Cd4Be3Si3O12S [P-43n] was studied in r2SCAN meta-GGA, where its EFG V$_{zz}$ (Cd) equals -4.50 ×10²¹ V/m², its EFG asymmetry parameter η at the Cd site equals 0.00, its EFG V$_{zz}$ (Be) equals -0.015 ×10²¹ V/m², its EFG asymmetry parameter η at the Be site equals 0.00, its size of the Be NMR quadrupolar coupling C$_Q$ equals 0.019 MHz and its max. NQR freq. (Be) equals 0.010 MHz.

Within r2SCAN meta-GGA, Nb$_8$V$_2$Mo [C2/m] is found to have an EFG V$_{zz}$ (V) of -0.57 ×10²¹ V/m², an EFG asymmetry parameter η at the V site of 0.94, a size of the V NMR quadrupolar coupling C$_Q$ of 0.716 MHz, a max. NQR freq. (V) of 0.139 MHz, an EFG V$_{zz}$ (Mo) of -2.12 ×10²¹ V/m² and an EFG asymmetry parameter η at the Mo site of 0.08.

MgRhSi$_2$ [Cmcm] was studied in r2SCAN meta-GGA, where its EFG V$_{zz}$ (Si) equals 3.29 ×10²¹ V/m² and its EFG asymmetry parameter η at the Si site equals 0.33.

C11H13CuN5O4 [P-1] was studied in r2SCAN+rVV10, where its EFG V$_{zz}$ (Cu) equals -17.2 ×10²¹ V/m², its EFG asymmetry parameter η at the Cu site equals 0.02, its size of the Cu NMR quadrupolar coupling C$_Q$ equals 91.7 MHz and its max. NQR freq. (Cu) equals 45.8 MHz.

Within r2SCAN meta-GGA, KCaHF$_2$ [P4/mmm] is found to have an EFG V$_{zz}$ (K) of 0.30 ×10²¹ V/m², an EFG asymmetry parameter η at the K site of 0.00, a size of the K NMR quadrupolar coupling C$_Q$ of 0.433 MHz, a max. NQR freq. (K) of 0.216 MHz, an EFG V$_{zz}$ (Ca) of 1.79 ×10²¹ V/m² and an EFG asymmetry parameter η at the Ca site of 0.00.

RbYSi2O6 [C2/c] was studied in r2SCAN meta-GGA, where its EFG V$_{zz}$ (Rb) equals 3.65 ×10²¹ V/m², its EFG asymmetry parameter η at the Rb site equals 0.50, its size of the Rb NMR quadrupolar coupling C$_Q$ equals 11.8 MHz, its max. NQR freq. (Rb) equals 6.13 MHz, its EFG V$_{zz}$ (Y) equals 11.7 ×10²¹ V/m² and its EFG asymmetry parameter η at the Y site equals 0.17.

Within r2SCAN meta-GGA, Y$_2$O$_2$Te (yttrium oxytelluride) [Fddd] is found to have an EFG V$_{zz}$ (Te) of 11.0 ×10²¹ V/m² and an EFG asymmetry parameter η at the Te site of 0.94.

Within r2SCAN meta-GGA, Ca$_2$YAg$_3$ [Cmmm] is found to have an EFG V$_{zz}$ (Ca) of 0.59 ×10²¹ V/m², an EFG asymmetry parameter η at the Ca site of 0.11, a size of the Ca NMR quadrupolar coupling C$_Q$ of 0.578 MHz, a max. NQR freq. (Ca) of 0.124 MHz, an EFG V$_{zz}$ (Y) of -2.32 ×10²¹ V/m² and an EFG asymmetry parameter η at the Y site of 0.15.

KAgReCl$_6$ [P-31c] was studied in r2SCAN+rVV10, where its EFG V$_{zz}$ (Re) equals -0.29 ×10²¹ V/m², its EFG asymmetry parameter η at the Re site equals 0.08, its size of the Re NMR quadrupolar coupling C$_Q$ equals 13.5 MHz, its max. NQR freq. (Re) equals 4.06 MHz, its EFG V$_{zz}$ (Cl) equals 14.4 ×10²¹ V/m² and its EFG asymmetry parameter η at the Cl site equals 0.33.

NaMn(CN)3 [R-3] was studied in r2SCAN meta-GGA, where its EFG V$_{zz}$ (Na) equals 0.71 ×10²¹ V/m², its EFG asymmetry parameter η at the Na site equals 0.06, its size of the Na NMR quadrupolar coupling C$_Q$ equals 1.80 MHz, its max. NQR freq. (Na) equals 0.899 MHz, its EFG V$_{zz}$ (C) equals -6.75 ×10²¹ V/m² and its EFG asymmetry parameter η at the C site equals 0.08.

Rb$_3$Tl$_2$AgBr$_6$ [C2/m] was studied in r2SCAN+rVV10, where its EFG V$_{zz}$ (Tl) equals 4.30 ×10²¹ V/m², its EFG asymmetry parameter η at the Tl site equals 0.09, its EFG V$_{zz}$ (Ag) equals 0.87 ×10²¹ V/m² and its EFG asymmetry parameter η at the Ag site equals 0.75.

Sc$_3$Zn$_3$O [Fd-3m] was studied in r2SCAN meta-GGA, where its EFG V$_{zz}$ (Sc) equals -1.28 ×10²¹ V/m², its EFG asymmetry parameter η at the Sc site equals 0.19, its size of the Sc NMR quadrupolar coupling C$_Q$ equals 6.83 MHz, its max. NQR freq. (Sc) equals 1.46 MHz, its EFG V$_{zz}$ (O) equals -1.28 ×10²¹ V/m² and its EFG asymmetry parameter η at the O site equals 0.00.

Within r2SCAN meta-GGA, LaPd4ZnAl2 [R-3m] is found to have an EFG V$_{zz}$ (La) of -12.4 ×10²¹ V/m², an EFG asymmetry parameter η at the La site of 0.00, a size of the La NMR quadrupolar coupling C$_Q$ of 61.8 MHz, a max. NQR freq. (La) of 13.2 MHz, an EFG V$_{zz}$ (Zn) of 0.83 ×10²¹ V/m² and an EFG asymmetry parameter η at the Zn site of 0.00.

Ba$_3$OsN$_3$ [P6$_3$/m] was studied in r2SCAN meta-GGA, where its EFG V$_{zz}$ (Ba) equals 13.4 ×10²¹ V/m², its EFG asymmetry parameter η at the Ba site equals 0.20, its size of the Ba NMR quadrupolar coupling C$_Q$ equals 76.2 MHz, its max. NQR freq. (Ba) equals 38.4 MHz, its EFG V$_{zz}$ (N) equals -1.16 ×10²¹ V/m² and its EFG asymmetry parameter η at the N site equals 0.41.

Ag$_6$SnBi [Pmm2] was studied in r2SCAN meta-GGA, where its EFG V$_{zz}$ (Sn) equals 1.24 ×10²¹ V/m², its EFG asymmetry parameter η at the Sn site equals 0.21, its EFG V$_{zz}$ (Bi) equals -9.59 ×10²¹ V/m², its EFG asymmetry parameter η at the Bi site equals 0.27, its size of the Bi NMR quadrupolar coupling C$_Q$ equals 97.8 MHz and its max. NQR freq. (Bi) equals 16.2 MHz.

Within r2SCAN meta-GGA, NaFeAs [P4/nmm] is found to have an EFG V$_{zz}$ (Na) of -0.178 ×10²¹ V/m², an EFG asymmetry parameter η at the Na site of 0.51, a size of the Na NMR quadrupolar coupling C$_Q$ of 0.447 MHz, a max. NQR freq. (Na) of 0.233 MHz, an EFG V$_{zz}$ (Fe) of -2.27 ×10²¹ V/m² and an EFG asymmetry parameter η at the Fe site of 0.40.

stannite-type silver zinc tin sulfide was studied in r2SCAN meta-GGA, where its EFG V$_{zz}$ (Ag) equals -6.06 ×10²¹ V/m², its EFG asymmetry parameter η at the Ag site equals 0.00, its EFG V$_{zz}$ (Zn) equals 1.17 ×10²¹ V/m², its EFG asymmetry parameter η at the Zn site equals 0.00, its size of the Zn NMR quadrupolar coupling C$_Q$ equals 3.44 MHz and its max. NQR freq. (Zn) equals 1.03 MHz.

Ag$_3$Au$_3$Zn$_2$ [Cmcm] was studied in r2SCAN meta-GGA, where its EFG V$_{zz}$ (Zn) equals 4.64 ×10²¹ V/m², its EFG asymmetry parameter η at the Zn site equals 0.57, its size of the Zn NMR quadrupolar coupling C$_Q$ equals 13.7 MHz and its max. NQR freq. (Zn) equals 3.89 MHz.

Within r2SCAN meta-GGA, Sc$_3$Ir$_3$Ge$_2$B [P-62m] is found to have an EFG V$_{zz}$ (Sc) of -0.81 ×10²¹ V/m², an EFG asymmetry parameter η at the Sc site of 0.04, a size of the Sc NMR quadrupolar coupling C$_Q$ of 4.28 MHz, a max. NQR freq. (Sc) of 0.918 MHz, an EFG V$_{zz}$ (Ge) of -2.47 ×10²¹ V/m² and an EFG asymmetry parameter η at the Ge site of 0.00.

Ba$_2$IrAgZn$_6$ [Fm-3m] was studied in r2SCAN meta-GGA, where its EFG V$_{zz}$ (Ba) equals 0.00 ×10²¹ V/m², its EFG V$_{zz}$ (Ir) equals 0.00 ×10²¹ V/m², its EFG V$_{zz}$ (Ag) equals 0.00 ×10²¹ V/m², its EFG V$_{zz}$ (Zn) equals -13.0 ×10²¹ V/m², its EFG asymmetry parameter η at the Zn site equals 0.00 and its size of the Zn NMR quadrupolar coupling C$_Q$ equals 38.4 MHz.

KAgYBr$_5$ [C2/c] was studied in r2SCAN+rVV10, where its EFG V$_{zz}$ (Y) equals -3.58 ×10²¹ V/m² and its EFG asymmetry parameter η at the Y site equals 0.89.

SrFeGe [P4/nmm] was studied in r2SCAN meta-GGA, where its EFG V$_{zz}$ (Ge) equals 2.09 ×10²¹ V/m², its EFG asymmetry parameter η at the Ge site equals 0.03, its size of the Ge NMR quadrupolar coupling C$_Q$ equals 9.88 MHz and its max. NQR freq. (Ge) equals 1.65 MHz.

Rb$_3$AgCu$_2$Cl$_8$ [C2/m] was studied in r2SCAN+U+rVV10, where its EFG V$_{zz}$ (Ag) equals -4.76 ×10²¹ V/m², its EFG asymmetry parameter η at the Ag site equals 0.41, its EFG V$_{zz}$ (Cu) equals -13.5 ×10²¹ V/m², its EFG asymmetry parameter η at the Cu site equals 0.50, its size of the Cu NMR quadrupolar coupling C$_Q$ equals 72.1 MHz and its max. NQR freq. (Cu) equals 37.5 MHz.

Within r2SCAN+rVV10, InSbS$_3$ [C2/m] is found to have an EFG V$_{zz}$ (In) of -10.5 ×10²¹ V/m², an EFG asymmetry parameter η at the In site of 0.34, a size of the In NMR quadrupolar coupling C$_Q$ of 197 MHz, a max. NQR freq. (In) of 32.5 MHz, an EFG V$_{zz}$ (Sb) of -11.9 ×10²¹ V/m² and an EFG asymmetry parameter η at the Sb site of 0.06.